When Sn2SiGe5 (P-42m) is calculated with r2SCAN meta-GGA, the D_calc is 5.167 g cm⁻³, the mean nearest-neighbour distance is 2.495 Å, the cell parameter a is 5.853 Å, the lattice constant c is 5.897 Å, the mean interatomic distance between silicon and its 4 nearest neighbouring atoms is 2.447 Å and the mean interatomic distance between tin and its 4 nearest neighbouring atoms is 2.614 Å.
Experimentally, GaSe (phase not stated) has an ionisation energy of 5.4 eV. When a two-dimensional (2D) nanosheet of 2H beta-GaSe (3-layer stack) is calculated with DFT-LDA, the ionization potential (IP) is 5.5 eV.
When alpha-NaVO3 is calculated with DFT (PBE), the shortest interatomic contact is 1.647 Å.
We ran DFT (PBE) on a (001)-oriented surface of HfTiSi4 (hafnium titanium silicide) (C2/m) (7.2 Å thick) and found that its E_vac − E_F is 4.3 eV.
When LiBC5 (010) (Amm2) (3.8 Å thick) is calculated with RPBE, the density of states within about 0.2 eV of the Fermi energy is 0.172 states/eV per atom.
We ran DFT (PBE) on L10 CuNi (remark: doubtful: it includes the strain energy of another functional's geometry) and found that its mixing energy relative to Cu and Ni in the Fm-3m structure is 56.69 meV/atom.
We ran HSE06@PBE on the (110) surface of zinc-blende AlP (F-43m) (15.5 Å film) and found that its ionization potential (IP) is 6.2 eV.
When AuHgTeI (Pmma) is calculated with DFT (PBEsol), the formation energy is -0.1 eV atom⁻¹.
When NbSiC2 (Cm) is calculated with DFT (PBE), the formation energy is 0.0 eV atom⁻¹.
We ran r2SCAN meta-GGA on a (101)-oriented surface of TaP4 (tantalum phosphide) (P4/mmm) (5.4 Å thick) and found that its calculated E_g is 0.0 eV.
We ran DFT-LDA on Pb5S2Se3 (110) (C2/m) (8.2 Å thick) and found that its conduction band minimum below the vacuum level is 3.8 eV.
When As_Ge (site 1 of 3) in BaGe5 (barium germanide) (Imma) (As doping level: 10%) is calculated with SCAN, the density of states within about 0.4 eV of the Fermi energy is 0.298 states/eV per atom.